Simulation summary

formula  symmetry  case  theory  result
Y2Bi2Se3Te3  Cm  -3% biaxial strain in the (100) plane  r²SCAN+D3(BJ)  a-axis lattice constant 20.74 Å; b 4.113 Å; c 7.117 Å; ρ 6.692 g/cm³; mean NN distance 2.899 Å; minimum distance from Te to its nearest neighbors 2.958 Å
WSSe  R3m, rhombohedral  -0.75% isotropic strain within the (0001) plane  PBE+D3(BJ)  a-axis lattice constant 3.195 Å; c 18.63 Å; ρ 8.918 g/cm³; mean NN distance 2.448 Å; minimum distance from W to its nearest neighbors 2.407 Å; d_max from W to its first coordination shell 2.529 Å
ordered In0.5Ga0.5As  P3m1, trigonal  +1.6% isotropic strain within the (0001) plane  r2SCAN  a-axis lattice constant 4.217 Å; c 13.64 Å; ρ 5.288 g/cm³; mean NN distance 2.533 Å; minimum distance from In to its nearest neighbors 2.612 Å; d_max from In to its first coordination shell 2.653 Å
CsCrP2Te7  C2  +1% uniaxial strain along [100]  PBE  a-axis lattice constant 10.31 Å; b 11.13 Å; c 7.769 Å; ρ 4.268 g/cm³; mean NN distance 2.668 Å; minimum distance from Cr to its nearest neighbors 2.675 Å
NiCuAl2  P2/m  +0.5% biaxial strain in the (001) plane  PBEsol  a-axis lattice constant 4.311 Å; b 2.724 Å; c 4.681 Å; ρ 5.737 g/cm³; mean NN distance 2.523 Å; minimum distance from Cu to its nearest neighbors 2.523 Å
Sr2TiRuO6  I4/m, tetragonal  -  PBE  a-axis lattice constant 5.573 Å; c 7.921 Å; ρ 5.673 g/cm³; mean NN distance 2.111 Å; minimum distance from Ti to its nearest neighbors 1.967 Å; d_max from Ti to its first coordination shell 1.969 Å
ordered Sn0.75Si0.25O2  P2, monoclinic  +2% strain applied along the [100] axis  PBEsol  a-axis lattice constant 4.678 Å; b 5.548 Å; c 5.036 Å; ρ 6.511 g/cm³; mean NN distance 1.904 Å; minimum distance from O to its nearest neighbors 1.791 Å
Co5Pd3Si2Ge2  Pmm2  -  PBE  a-axis lattice constant 3.966 Å; b 5.258 Å; c 7.270 Å; ρ 8.931 g/cm³; mean NN distance 2.375 Å; minimum distance from Co to its nearest neighbors 2.217 Å